First-principles data

* monoclinic-phase HfO2(010) between two Pt(111) electrodes, added F atom (bonded to 2 Hf at 2.11 to 2.35 Å with an angle of 144°; 2.4 Å into the monoclinic HfO2(010) from the electrode's outer plane) at F on O's site (2.4 Å into the monoclinic HfO2(010) from the electrode's outer plane) in a stack: LAK ΔSCF on r2SCAN geometries (remark: atoms' shifts narrowly missed their lab check; one small model of the interface; the oxide's binding energies are probably too high) core-level F 1s binding energy (from the Fermi level, calibrated to one measured line) 684.26 eV
* interstitial C atom diffusing along the (011) twin boundary of MnP-prototype NiSi: DFT (PBEsol) (remark: not checked against measurements) segregation energy from the same defect in bulk NiSi (negative if bound) -0.65 eV
* W [Im-3m], substitutional Bi atom: PBEsol on r2SCAN geometries (remark: not checked against measurements) solution energy (against bulk Bi) 3.63 eV
* bond scission of adsorbed CH2CNHCH that gives CH2CNHC* and H* on nickel (111): harmonic transition-state theory on optB88-vdW//rev-vdW-DF2 (remark: the same calculation in rev-vdW-DF2 missed its lab check on barriers) log10 of the forward rate constant in s⁻¹ (200 °C) 5.6, log10 of the forward rate constant in s⁻¹ (300 °C) 6.9, log10 of the forward rate constant in s⁻¹ (400 °C) 7.9, log10 of the backward rate constant in s⁻¹ (300 °C, per site at unit coverages) 7.4
* monoclinic O2Zr [P21/c], complex of a N-for-O substitution and a N-for-O substitution, charge -1, spin 1/2, on the O site with 4 Zr at a mean 2.21 Å and the O site with 4 Zr at a mean 2.21 Å, about Ci symmetry, nucleus: O with 3 Zr at 2.05 to 2.17 Å, 3.01 Å from the atom with the most spin, mean of 2 alike: HSE06 hybrid DFT (remark: this charge is never the stable one) isotropic ¹⁷O hyperfine coupling a -1.83 MHz, axial ¹⁷O hyperfine coupling b (A∥ = a + 2b) -1.85 MHz, quadrupole coupling eQVzz/h of ¹⁷O -0.65 MHz, field-gradient asymmetry η 0.27, net spin on the atom (in its Voronoi cell) 0.011 electrons, net p spin on the atom (in its PAW sphere) 0.009 electrons
* α-Al2O3 [R-3c], complex of a La-for-Al substitution and a Si-for-Al substitution, q = -1: r2SCAN meta-GGA Bader charge of O (one atom 1.3 Å from the defect's centre) -1.65 e, Bader charge of O (one atom 1.9 Å from the defect's centre) -1.51 e, Bader charge of O (one atom 2.0 Å from the defect's centre) -1.69 e, Bader charge of O (one atom 2.3 Å from the defect's centre) -1.64 e, Bader charge of O (one atom 2.5 Å from the defect's centre) -1.69 e, Bader charge of O (one atom 2.6 Å from the defect's centre) -1.62 e
* a-Ta45Si30C25, quenched from the melt: DFT (PBEsol) (remark: some light atoms bonded to each other; a learned potential made the glass) density of states at the Fermi level 0.38 states/(eV atom)
* missing O atom near the interface of a SiO2 film on GaN(1-100), 3.9 Å from interface 1 in a-SiO2, coordinated by 2 Si: HISS (remark: one site in one model; the same calculation in HSE06 missed its lab check) effective correlation energy U (charge +1) -1.11 eV
* AsGa, complex of an As-on-Ga antisite and an interstitial H atom, total magnetization (μB): 1 for q = 0, 0 for q = -1: HISS (remark: one charge is never the lowest (negative U)) mass-weighted displacement ΔQ between the charge states (0/-1) 1.48 amu^½ Å, largest displacement of an atom between the charge states (0/-1) 0.06 Å
* beta-Ga2O3 [C2/m], complex of an Al-for-Ga substitution and a Li-for-Ga substitution, charge -2, on the Ga site with 6 O at 1.94 to 2.07 Å, atom: O with 1 Ga at 1.79 Å, 1 Al at 1.80 Å and 1 Li at 2.03 Å, 1.8 Å from the defect: PBEsol ΔSCF on r2SCAN geometries (remark: such values missed their lab check) core-level O 1s binding-energy shift (relative to the same site in the perfect crystal) -1.67 eV, core-level O 1s binding-energy shift (relative to the mean over O's sites in the perfect crystal) -1.89 eV
* formation of RuO* and chd* from RuO(chd)* on the Ru(0001) facet, chd: 1,3-cyclohexadiene: harmonic transition-state theory on r2SCAN+rVV10//rev-vdW-DF2 (remark: the same calculation in rev-vdW-DF2 missed its lab check on barriers; the barrier may be too low, as DFT didn't follow the whole path) log10 of the backward rate constant in s⁻¹ (300 °C, per site at unit coverages) 6.0
* the aqueous cleavage of the Si-H bond of Si(OSiH3)2(SiH3)-H (a cluster model of silicon's native oxide) by water (helped by NH3), 3 further explicit waters, etchant at 1 mol/L, associative path: B3LYP-D4/C-PCM (remark: this method missed its lab check) Gibbs energy rise at 25 °C (between the two points that set ωB97M-V's barrier) 74.2 kJ/mol
* Al2Au [Fm-3m], isolated [110] nanowire with a diameter of 1.16 nm, made, modeled as a periodic Al16Au9 cell of 25 atoms: RPBE on rescaled r2SCAN geometries (remark: not checked against measurements) excess energy over the bulk crystal (0 K, surplus atoms referred to Au metal) 0.369 eV/atom, excess energy per nominal surface area (0 K, surplus atoms referred to Au metal) 0.92 J/m²
* single Re adatom on the Ti(0001) surface, non-reacted adsorption configuration: DFT (PBEsol) (remark: the same calculation in r2SCAN+rVV10 missed its lab check; includes a change of the slab's own moment; the program warned about an electronic state; the slab's magnetism may be an artefact) binding energy against the free atom (positive if bound) 7.46 eV
* SeZn, complex of a Li-for-Zn substitution and a Li-for-Zn substitution, charge 0, Cs symmetry, local vibrational mode: the 2nd highest of 4: r2SCAN meta-GGA harmonic wavenumber 426 cm-1, harmonic wavenumber (64-site cell, one k-point) 422 cm-1, harmonic wavenumber (⁶Li in place of ⁷Li at both of the defect's Li) 458 cm-1
* gaseous HfCp(OMe), name: (cyclopentadienyl)(methoxo)hafnium: G0W0@ωB97X-D3(BJ)//ωB97X-D3(BJ) (remark: not checked against measurements; spin-contaminated) binding energy of occupied level 13 (counted from the highest, with levels of like energy grouped) 29.8 eV
* amorphous gallium zinc oxide with an atomic Ga:Zn ratio of 1:5, O atom (bonded to 4 Zn; 3.41 Å from the defect) at interstitial H (charge +1; as a hydroxyl; nearest metals Zn at 2.4 Å, Zn at 2.4 Å, Zn at 2.5 Å, Zn at 2.6 Å and Zn at 2.8 Å): r2SCAN meta-GGA (remark: not checked against measurements; a learned potential made the glass; includes a lasting rearrangement of the glass; without the cell's charged background, about 0.2 eV higher per unit of positive charge; with the core hole its sign may differ) initial-state O 1s binding-energy shift (relative to its element's mean in the defect-free film) -0.35 eV, initial-state O 1s binding-energy shift (relative to the same atom without the defect) -0.09 eV
* C dangling bond (backed by three Si, a C adatom over a second-layer C) with B in place of the C near the interface of SiO2 on the polar faces of 4H-SiC, 0.4 Å into a-SiO2 from interface 1, SiO2/4H-SiC(0001) (Si face): HSE06 hybrid DFT (remark: one site in one model; a metastable level; this method missed its lab check) transition level above valence band of 4H-SiC (+2/+1) 0.23 eV, transition level above valence band of 4H-SiC (+1/0) 0.08 eV
* AlN, As-for-Al substitution, charge state -1, 1 unpaired electron, free-carrier scattering neglected, defect concentration 1×10²⁰ cm⁻³, directionally averaged: r2SCAN + T-matrix and Boltzmann transport (remark: this method missed its lab check on dopants that give free carriers; the defect's scattering is probably a little low; leaves out scattering by the defect's spin or reorientation) lattice thermal conductivity at 200 K 145 W/(m K), lattice thermal conductivity at 400 K 85.9 W/(m K), lattice thermal conductivity at 600 K 64.5 W/(m K)
* amorphous In-Zn oxide (In:Zn = 5:1), H on metal at an O vacancy holding two H (charge +2): r2SCAN meta-GGA (remark: such values missed their lab check, which had only other elements; a learned potential made the glass; some sites include a lasting rearrangement of the glass) size of the quadrupole coupling C_Q of ²H (mean over 7 sites) 0.052 MHz, size of the quadrupole coupling C_Q of ²H (lowest of 7 sites) 0.041 MHz, size of the quadrupole coupling C_Q of ²H (highest of 7 sites) 0.067 MHz, scatter (1σ) of the size of the quadrupole coupling C_Q of ²H (over 7 sites) 0.009 MHz, size of the quadrupole coupling C_Q of ²H (mean over the 3 sites where it's bonded to 2 In) 0.055 MHz, size of the quadrupole coupling C_Q of ²H (mean over the 3 sites where it's bonded to 1 In and 1 Zn) 0.051 MHz
* SiO2 in a low-density amorphous state, reaction Si-O + H2 → Si-H + H-O of one molecule with one Si-O bond, IS, molecule beside a single 1.63 Å bond chosen for low ETS, 4 O around the attacked Si and 2 Si around the leaving O, whose other bond lies at 125° to this one: r2SCAN+rVV10 (remark: the glass is a bond-switching model) distance from the attacked Si to the leaving O 1.63 Å, distance from the attacked Si to the molecule's attacking H 3.60 Å, distance from the molecule's attacking H to the transferred H 0.75 Å, distance from the leaving O to the transferred H 3.74 Å
* gaseous IMe, name: 1,3-dimethylimidazol-2-ylidene: binary-encounter-Bethe (BEB) theory on Hartree-Fock orbitals with an ωB97M-V threshold (remark: not checked against measurements) total electron-impact ionization cross section at 10 eV 0.582 Å², total electron-impact ionization cross section at 12 eV 1.44 Å², total electron-impact ionization cross section at 15 eV 2.72 Å²
* H_i in a-In-Ge-O (In:Ge = 5:1): DD-PBE0 (remark: a learned potential made the glass; not checked against measurements) standard deviation over sites of the lowest single-hop barrier (charge +1, the proton moves to another O) 0.31 eV
* CH3OH(ads) → CH2OH(ads) + H(ads) on Ir(211) at a F precoverage of 12.8 nm⁻², surface cell area 1.09 nm²: harmonic transition-state theory on optB88-vdW//rev-vdW-DF2 (remark: the same calculation in rev-vdW-DF2 missed its lab check on clean surfaces' barriers) log10 of the forward rate constant in s⁻¹ (200 °C) 5.7, log10 of the forward rate constant in s⁻¹ (300 °C) 6.9, log10 of the forward rate constant in s⁻¹ (400 °C) 7.7, log10 of the backward rate constant in s⁻¹ (300 °C, per site at unit coverages) 9.7
* cubic CeO2, Cu-for-Ce substitution: DD-RSH-CAM (remark: this charge state isn't settled) distance from the Cu atom to its nearest neighbour, O (charge +5) 1.87 Å, displacement of the Cu atom from the lattice site (charge +5) 1.11 Å, distance from the Cu atom to its nearest neighbour, O (charge +4) 2.00 Å, displacement of the Cu atom from the lattice site (charge +4) 0.99 Å, distance from the Cu atom to its nearest neighbour, O (charge +1) 1.97 Å, displacement of the Cu atom from the lattice site (charge +1) 0.99 Å
* amorphous In-Ga oxide (In:Ga = 2:1), Ga atom (with a share of the trapped electrons; neighbours O at 1.88, 1.90 and 1.94 Å; nearest metal Ga at 2.55 Å; 1.68 Å from the defect) at an O vacancy (charge 0; the missing O was bonded to 2 In and 2 Ga; nearest metals Ga at 1.6 Å, Ga at 1.7 Å, In at 2.6 Å, In at 2.8 Å and Ga at 3.4 Å): r2SCAN meta-GGA (remark: such values missed their lab check; a learned potential made the glass; includes a lasting rearrangement of the glass; the sign means little, as η is near 1) quadrupole coupling C_Q of ⁷¹Ga 17.7 MHz, field-gradient asymmetry η 0.97
* the reaction Ni(PF3)4* → Ni(PF3)3* + PF3* on Al/Ni-terminated NiAl(110) precovered with 2.4 CH3 per nm², 1.64 nm² cell: harmonic transition-state theory on RPBE//rev-vdW-DF2 (remark: may be too fast, as any rise to the separated fragments isn't counted; the reactant is unbound in this method, so this means little) log10 of the forward rate constant in s⁻¹ (200 °C) -2.9, log10 of the forward rate constant in s⁻¹ (300 °C) -0.1, log10 of the forward rate constant in s⁻¹ (400 °C) 1.9
* fluorosilicate glass (SiOF) with 7% F (modelled as Si36F8O68), reaction Si-O + H2S → Si-SH + H-O of one molecule with one Si-O bond, at one 1.61 Å bond picked as typical, with the attacked Si bonded to 4 O, and the leaving O to 2 Si at an angle of 168° to the bond: r2SCAN+rVV10 (remark: the glass is a bond-switching model) theoretical gap of the cell at Γ (before the molecule comes) 6.45 eV, theoretical gap of the cell at Γ (with the molecule beside it, before it reacts) 4.54 eV, theoretical gap of the cell at Γ (at the transition state) 4.75 eV, theoretical gap of the cell at Γ (in the product) 4.91 eV
* elementary step Si3H8* → SiH3SiH2SiH2* + H* on the Si termination of tetragonal WSi2(112) at 14.5 nm⁻² F precoverage, surface cell area 1.24 nm²: r2SCAN+rVV10//rev-vdW-DF2 (remark: the same calculation in rev-vdW-DF2 missed its lab check on clean surfaces' barriers; the layer has a lower arrangement that the search missed; the surface itself rearranges; counts from the reactant's rearranged layer; the top may be too high, as its layer is in a higher form than the reactant's; may include a further rebuilding of the surface; it binds differently on the clean surface) energy of the transition state less that on the clean surface, both relative to the gas 1.48 eV
* the aqueous cleavage of the Si-H bond of SiH2(GeH3)-H (a cluster model of SiGe) by OH⁻ with N(CH3)4⁺, 3 further explicit waters, etchant at 1 mol/L, its parts already together, associative path: ωB97M-V/SMD//B3LYP-D4 (remark: this method missed its lab check; the change with temperature is unreliable) Gibbs energy barrier at 80 °C (largest rise from the reactants or any minimum reached first) 77.9 kJ/mol, log10 of the Eyring rate per bond in s⁻¹ (80 °C, 1 mol/L of preassociated etchant) 1.3
* Al(CH3CH(CH2)CH3)(hfac) adsorbed on Al/Cu-terminated θ-CuAl2(101), hfac: hexafluoroacetylacetonate: optB88-vdW//rev-vdW-DF2 (remark: the same calculation in rev-vdW-DF2 missed its lab check) formation energy (against Al(s), CH4(g), H2O(g), HF(g) and H2(g)) 7.88 eV
* amorphous In-Ga-Zn oxide (In:Ga:Zn = 1:2:1), O atom (bonded to 2 Ga and 1 Zn; 3.19 Å from the defect) at an O vacancy (charge +2; the missing O was bonded to 1 In and 2 Ga; nearest metals Ga at 2.1 Å, Ga at 2.3 Å, In at 3.2 Å, In at 3.4 Å and Ga at 3.5 Å): r2SCAN meta-GGA (remark: such values missed their lab check; a learned potential made the glass; the structure isn't a minimum in HSE06; includes a lasting rearrangement of the glass) quadrupole coupling C_Q of ¹⁷O 6.07 MHz, field-gradient asymmetry η 0.49